At the optPBE-vdW level, a (100)-oriented slab of Ni5Pt4 (thickness ≈ 8 Å, indexed as {110} in the underlying cubic cell) shows a density of states within about 0.2 eV of the Fermi level of 1.640 states/eV per atom, a spin polarisation near the Fermi level of -55.61 % and a largest spin moment on one atom of 0.809 μB.

According to PBEsol, the (110) face of AlInZr2 (P4/mmm, no. 123) (slab thickness = 4.3 Å) has a surface energy of 1.58 J/m².